Calculated properties

polar orthorhombic (Pca21) ZrO2 with Lu on 18.8% of the cation sites and compensating vacancies on 4.69% of the O sites, stress-free, one quasi-random Zr26Lu6O61 cell, single domain, axis 1 the long one and 3 along the polarization as counted from fluorite / DFT-PBEsol (remark: not checked against measurements; the polar phase is strongly distorted; functionals disagree widely) / piezoelectric coefficient d33: 1.3 pm/V / piezoelectric strain coefficient d33,f of a laterally clamped film, along c: 0.90 pm/V
Be-substituted wurtzite Zn0.67Mg0.33O (8.33% cation-site substitution), stress-free, one quasi-random Zn28Mg16Be4O48 cell, single domain / DFT-PBEsol (remark: the same calculation in r2SCAN+rVV10 missed its lab check) / piezoelectric coefficient d33: 14.1 pm/V / piezoelectric coefficient d31: -6.5 pm/V / piezoelectric coefficient d15: -9.9 pm/V / piezoelectric strain coefficient d33,f of a laterally clamped film, along c: 7.20 pm/V
wurtzite GaN co-doped with Mg (12.5% of cation sites) and Ti (12.5% of cation sites), stress-free, one quasi-random Ga36Mg6Ti6N48 cell, single domain / DFT-PBEsol (remark: the same calculation in r2SCAN+rVV10 missed its lab check) / piezoelectric coefficient d33: 5.4 pm/V / piezoelectric coefficient d31: -2.4 pm/V / piezoelectric coefficient d15: -3.0 pm/V / piezoelectric strain coefficient d33,f of a laterally clamped film, along c: 3.75 pm/V
wurtzite GaN co-doped with Sr (8.33% of cation sites) and Si (8.33% of cation sites), stress-free, one quasi-random Ga40Sr4Si4N48 cell, single domain / DFT (LDA) (remark: the same calculation in r2SCAN+rVV10 missed its lab check) / piezoelectric coefficient d33: 4.4 pm/V / piezoelectric coefficient d31: -1.9 pm/V / piezoelectric coefficient d15: -4.6 pm/V / piezoelectric strain coefficient d33,f of a laterally clamped film, along c: 3.13 pm/V
polar orthorhombic (Pca21) ZrO2 with La on 12.5% of the cation sites, Ge on 6.25% of the cation sites and compensating vacancies on 3.12% of the O sites, stress-free, one quasi-random Zr26La4Ge2O62 cell, single domain, axis 1 the long one and 3 along the polarization as counted from fluorite / DFT-r2SCAN (remark: not checked against measurements; the polar phase is strongly distorted; a more distorted form of the stress-free polar phase is lower) / piezoelectric coefficient d33: -0.7 pm/V / piezoelectric coefficient d31: -3.3 pm/V / piezoelectric coefficient d32: -1.0 pm/V / piezoelectric coefficient d15: 0.3 pm/V / piezoelectric coefficient d24: 17.1 pm/V / piezoelectric strain coefficient d33,f of a laterally clamped film, along c: -2.00 pm/V
polar orthorhombic Hf0.5Zr0.5O2 (space group 29) with cation-site Al at 6.25% and compensating O vacancies on 1.56% of the O sublattice, stress-free, one quasi-random Hf15Zr15Al2O63 cell, single domain, axis 1 the long one and 3 along the polarization as counted from fluorite / DFT-HSE06 (remark: not checked against measurements) / piezoelectric coefficient d33: -1.1 pm/V / piezoelectric coefficient d31: -5.1 pm/V / piezoelectric coefficient d32: -2.0 pm/V / piezoelectric coefficient d15: -5.3 pm/V / piezoelectric coefficient d24: 11.4 pm/V / piezoelectric strain coefficient d33,f of a laterally clamped film, along c: -2.89 pm/V
polar orthorhombic Hf0.5Zr0.5O2 (space group 29) with cation-site Ni at 9.38% and compensating O vacancies on 4.69% of the O sublattice, stress-free, one quasi-random Zr15Hf14Ni3O61 cell, single domain, axis 1 the long one and 3 along the polarization as counted from fluorite / DFT-HSE06 (remark: not checked against measurements) / piezoelectric coefficient d33: -1.0 pm/V / piezoelectric coefficient d31: -0.5 pm/V / piezoelectric coefficient d32: -1.4 pm/V / piezoelectric coefficient d15: 0.6 pm/V / piezoelectric coefficient d24: 16.8 pm/V / piezoelectric strain coefficient d33,f of a laterally clamped film, along c: -1.81 pm/V
wurtzite GaN co-doped with Li (4.17% of cation sites) and Hf (8.33% of cation sites), stress-free, one quasi-random Ga42Hf4Li2N48 cell, single domain / DFT-HSE06 (remark: the same calculation in r2SCAN+rVV10 missed its lab check) / piezoelectric coefficient d33: 4.2 pm/V / piezoelectric coefficient d31: -1.9 pm/V / piezoelectric coefficient d15: -3.1 pm/V / piezoelectric strain coefficient d33,f of a laterally clamped film, along c: 3.02 pm/V
wurtzite AlN with Er on 33.3% of the cation sites, stress-free, one quasi-random Al32Er16N48 cell, single domain / DFT (LDA) (remark: the same calculation in r2SCAN+rVV10 missed its lab check) / piezoelectric coefficient d33: 20.2 pm/V / piezoelectric coefficient d31: -8.4 pm/V / piezoelectric coefficient d15: -4.8 pm/V / piezoelectric strain coefficient d33,f of a laterally clamped film, along c: 10.24 pm/V
hexagonal wurtzite GaN with a cation-site Be fraction of 4.17% and an anion-site O fraction of 4.17%, stress-free, one quasi-random Ga46Be2N46O2 cell, single domain / r²SCAN+rVV10 (remark: this method missed its lab check) / piezoelectric coefficient d33: 2.7 pm/V / piezoelectric coefficient d31: -1.2 pm/V / piezoelectric coefficient d15: -2.2 pm/V / piezoelectric strain coefficient d33,f of a laterally clamped film, along c: 2.13 pm/V
polar orthorhombic (Pca21) HfO2 with Nb on 3.12% of the cation sites and N on 1.56% of the anion sites, stress-free, one quasi-random Hf31NbO63N cell, single domain, axis 1 the long one and 3 along the polarization as counted from fluorite / DFT-PBEsol (remark: not checked against measurements) / piezoelectric coefficient d33: -1.8 pm/V / piezoelectric coefficient d31: -3.0 pm/V / piezoelectric coefficient d32: -2.0 pm/V / piezoelectric coefficient d15: -2.9 pm/V / piezoelectric coefficient d24: 8.0 pm/V / piezoelectric strain coefficient d33,f of a laterally clamped film, along c: -3.34 pm/V
Ga-substituted wurtzite Al0.83Sc0.17N (16.7% cation-site substitution), stress-free, one quasi-random Al32Sc8Ga8N48 cell, single domain / DFT-r2SCAN (remark: the same calculation in r2SCAN+rVV10 missed its lab check) / piezoelectric coefficient d33: 8.4 pm/V / piezoelectric coefficient d31: -3.4 pm/V / piezoelectric coefficient d15: -2.7 pm/V / piezoelectric strain coefficient d33,f of a laterally clamped film, along c: 5.70 pm/V
polar orthorhombic (Pca21) Hf0.25Zr0.75O2, stress-free, one quasi-random Zr24Hf8O64 cell, single domain, axis 1 the long one and 3 along the polarization as counted from fluorite / DFT-HSE06 (remark: not checked against measurements) / piezoelectric coefficient d33: -1.7 pm/V / piezoelectric coefficient d31: -4.1 pm/V / piezoelectric coefficient d32: -2.2 pm/V / piezoelectric coefficient d15: -3.7 pm/V / piezoelectric coefficient d24: 6.7 pm/V / piezoelectric strain coefficient d33,f of a laterally clamped film, along c: -3.43 pm/V
Hf0.5Zr0.5O2 (polar orthorhombic, No. 29) doped with Ga on 6.25% of cation sites and F on 3.12% of anion sites, stress-free, one quasi-random Hf15Zr15Ga2O62F2 cell, single domain, axis 1 the long one and 3 along the polarization as counted from fluorite / r²SCAN+rVV10 (remark: not checked against measurements) / piezoelectric coefficient d33: -2.1 pm/V / piezoelectric coefficient d31: -4.8 pm/V / piezoelectric coefficient d32: -2.2 pm/V / piezoelectric coefficient d15: -5.8 pm/V / piezoelectric coefficient d24: 8.8 pm/V / piezoelectric strain coefficient d33,f of a laterally clamped film, along c: -4.03 pm/V
polar orthorhombic (Pca21) ZrO2 with La on 3.12% of the cation sites, Y on 3.12% of the cation sites and compensating vacancies on 1.56% of the O sites, stress-free, one quasi-random Zr30LaYO63 cell, single domain, axis 1 the long one and 3 along the polarization as counted from fluorite / r²SCAN+rVV10 (remark: not checked against measurements) / piezoelectric coefficient d33: -3.1 pm/V / piezoelectric coefficient d31: -1.7 pm/V / piezoelectric coefficient d32: -4.0 pm/V / piezoelectric coefficient d15: -2.8 pm/V / piezoelectric coefficient d24: 8.0 pm/V / piezoelectric strain coefficient d33,f of a laterally clamped film, along c: -4.89 pm/V
polar orthorhombic (Pca21) ZrO2 with Y on 3.12% of the cation sites, Ga on 3.12% of the cation sites and compensating vacancies on 1.56% of the O sites, stress-free, one quasi-random Zr30YGaO63 cell, single domain, axis 1 the long one and 3 along the polarization as counted from fluorite / DFT-r2SCAN (remark: not checked against measurements) / piezoelectric coefficient d33: -1.3 pm/V / piezoelectric coefficient d31: -2.9 pm/V / piezoelectric coefficient d32: -2.9 pm/V / piezoelectric coefficient d15: -2.6 pm/V / piezoelectric coefficient d24: 11.0 pm/V / piezoelectric strain coefficient d33,f of a laterally clamped film, along c: -3.08 pm/V
polar orthorhombic (Pca21) HfO2 with Y on 6.25% of the cation sites, compensating vacancies on 1.56% of the O sites and uncompensated vacancies on 3.12% of the O sites, stress-free, one quasi-random Hf30Y2O61 cell, single domain, axis 1 the long one and 3 along the polarization as counted from fluorite / DFT-HSE06 (remark: not checked against measurements; an electronic state is unsure) / piezoelectric coefficient d33: -2.3 pm/V / piezoelectric coefficient d31: -2.8 pm/V / piezoelectric coefficient d32: -1.3 pm/V / piezoelectric coefficient d15: -2.7 pm/V / piezoelectric coefficient d24: 5.1 pm/V / piezoelectric strain coefficient d33,f of a laterally clamped film, along c: -3.50 pm/V
Mg-substituted wurtzite BeO (25% cation-site substitution), stress-free, one quasi-random Be36Mg12O48 cell, single domain / r²SCAN+rVV10 (remark: not checked against measurements) / piezoelectric coefficient d33: 6.4 pm/V / piezoelectric coefficient d31: -2.8 pm/V / piezoelectric coefficient d15: -1.9 pm/V / piezoelectric strain coefficient d33,f of a laterally clamped film, along c: 4.25 pm/V
polar o-HfO2 (Pca2_1) with a cation sublattice that is 6.25% Mo and 3.12% vacant, the vacancies compensating the Mo, stress-free, one quasi-random Hf29Mo2O64 cell, single domain, axis 1 the long one and 3 along the polarization as counted from fluorite / r²SCAN+rVV10 (remark: not checked against measurements) / piezoelectric coefficient d33: -2.7 pm/V / piezoelectric coefficient d31: -6.2 pm/V / piezoelectric coefficient d32: -2.0 pm/V / piezoelectric coefficient d15: -4.0 pm/V / piezoelectric coefficient d24: 5.9 pm/V / piezoelectric strain coefficient d33,f of a laterally clamped film, along c: -4.89 pm/V
scandium-doped wurtzite AlN, 41.7% of cation sites, column-ordered along the c direction, stress-free, Al28Sc20N48 cell, single domain / DFT-HSE06 / piezoelectric coefficient d33: 34.5 pm/V / piezoelectric coefficient d31: -11.9 pm/V / piezoelectric coefficient d15: -1.9 pm/V / piezoelectric strain coefficient d33,f of a laterally clamped film, along c: 16.56 pm/V
tin-doped HfO2 in the polar Pca2_1 phase, Sn on 12.5% of cation sites, stress-free, one quasi-random Hf28Sn4O64 cell, single domain, axis 1 the long one and 3 along the polarization as counted from fluorite / DFT-HSE06 (remark: not checked against measurements) / piezoelectric coefficient d33: -4.6 pm/V / piezoelectric coefficient d31: -15.9 pm/V / piezoelectric coefficient d32: -0.3 pm/V / piezoelectric coefficient d15: -8.9 pm/V / piezoelectric coefficient d24: 3.3 pm/V / piezoelectric strain coefficient d33,f of a laterally clamped film, along c: -6.04 pm/V
polar orthorhombic (space group No. 29) HfO2 with Al on 6.25% of cation sites, compensating V_O on 1.56% and uncompensated V_O on 3.12% of O sites, stress-free, one quasi-random Hf30Al2O61 cell, single domain, axis 1 the long one and 3 along the polarization as counted from fluorite / r²SCAN+rVV10 (remark: not checked against measurements) / piezoelectric coefficient d33: -1.9 pm/V / piezoelectric coefficient d31: -1.7 pm/V / piezoelectric coefficient d32: -1.5 pm/V / piezoelectric coefficient d15: -1.9 pm/V / piezoelectric coefficient d24: 9.9 pm/V / piezoelectric strain coefficient d33,f of a laterally clamped film, along c: -2.92 pm/V
HfO2 (polar orthorhombic, No. 29) doped with Y on 6.25% of cation sites and F on 3.12% of anion sites, stress-free, one quasi-random Hf30Y2O62F2 cell, single domain, axis 1 the long one and 3 along the polarization as counted from fluorite / DFT-r2SCAN (remark: not checked against measurements) / piezoelectric coefficient d33: -1.6 pm/V / piezoelectric coefficient d31: -3.6 pm/V / piezoelectric coefficient d32: -1.7 pm/V / piezoelectric coefficient d15: -3.4 pm/V / piezoelectric coefficient d24: 6.5 pm/V / piezoelectric strain coefficient d33,f of a laterally clamped film, along c: -3.16 pm/V
polar orthorhombic ZrO2 (space group 29) with cation-site Yb at 6.25% and compensating O vacancies on 1.56% of the O sublattice, stress-free, one quasi-random Zr30Yb2O63 cell, single domain, axis 1 the long one and 3 along the polarization as counted from fluorite / r²SCAN+rVV10 (remark: not checked against measurements) / piezoelectric coefficient d33: -2.4 pm/V / piezoelectric coefficient d31: -1.3 pm/V / piezoelectric coefficient d32: -3.4 pm/V / piezoelectric coefficient d15: -2.1 pm/V / piezoelectric coefficient d24: 8.7 pm/V / piezoelectric strain coefficient d33,f of a laterally clamped film, along c: -3.90 pm/V